First-principles data

* monoclinic Ca₇Ge₂NbN₉ (P2₁/m), neutral Nb monovacancy (V_Nb), in the niobium-rich limit: r2SCAN meta-GGA formation energy before relaxation 13.29 eV, change in total magnetic moment 1 μB
* monoclinic Sr₂InNbO₆ (P2₁/c), La substitutional on Sr (La_Sr): r²SCAN with HSE06 band edges (remark: further charges may be stable) transition level ε(+/0) measured from the VBM 4.39 eV, transition level ε(+/0) measured down from the CBM 0.89 eV
* 2H-WSe₂, pair made of a N substitutional on Se and an O substitutional on Se (N_Se–O_Se): HSE06 hybrid DFT net spin moment at charge 0 1 μB, net spin moment at charge -1 0 μB
* orthorhombic LaZn₃As₃ (Pnma), Zn on the La site (Zn_La): HSE06 hybrid DFT transition level ε(0/−) measured from the VBM 0.00 eV, transition level ε(0/−) measured down from the CBM 0.44 eV
* wurtzite ZnO (P6₃mc), Au substitutional on Zn (Au_Zn): DD-RSH-CAM (remark: further charges may be stable) transition level ε(3+/+) measured from the VBM 0.67 eV, transition level ε(3+/+) measured down from the CBM 3.25 eV, transition level ε(+/0) measured from the VBM 1.18 eV, transition level ε(+/0) measured down from the CBM 2.75 eV, transition level ε(0/−) measured from the VBM 2.51 eV, transition level ε(0/−) measured down from the CBM 1.42 eV [measured: ZnO (P63mc): defect level above the valence band 450 meV (for Au, acceptor, on Zn site), defect level above the valence band 450 meV (for Au, acceptor, approximate)]
* tetragonal BiF₅ (I4/m), F monovacancy (V_F), 8h site at (0.1, 0.3, 0), in equilibrium with the host's decomposition products: r²SCAN+rVV10 with HSE06 band edges formation energy in the +1 charge state with the Fermi level at the valence band maximum -1.35 eV
* GeTa2O6 (Cc), Ga on Ge's site: r²SCAN with HSE06 band edges number of unpaired spins in charge state +1 0.00, number of unpaired spins in charge state 0 1, number of unpaired spins in charge state -1 0.00
* orthorhombic TlCuHfS₃(021) slab (Cmcm), top layer Cu, then S and, on the other side, top layer S, then Hf: r2SCAN meta-GGA average surface energy of the two slab faces 0.39 J/m^2, mean tensile surface stress τ (in-plane average) 0.1 N/m
* cubic Li₃AlN₂ (Ia3̄), N monovacancy (V_N), crystallographic site 8a located at 0, 0, 0: HSE06 hybrid DFT transition level ε(3+/2+) measured from the VBM 0.27 eV, transition level ε(3+/2+) measured down from the CBM 3.88 eV, transition level ε(2+/+) measured from the VBM 0.95 eV, transition level ε(2+/+) measured down from the CBM 3.20 eV, transition level ε(+/0) measured from the VBM 4.00 eV, transition level ε(+/0) measured down from the CBM 0.15 eV
* tetragonal Hf₄CuP(001) slab (P4/mcc), top layer a half layer of CuP, then 4 Hf: r2SCAN meta-GGA surface energy 1.93 J/m^2
* Mg2Ti3O8 (P63mc), Ho on Mg's site, site 2b at 1/3 2/3 0.39, in the growth that favours it most: r²SCAN with HSE06 band edges (remark: further charges may be stable) formation energy in the +1 charge state with the Fermi level at the valence band maximum -3.43 eV
* YbCuPb (P63/mmc), (10-10) surface, ending in CuPb over 2 Yb: r2SCAN meta-GGA work function φ 4.58 eV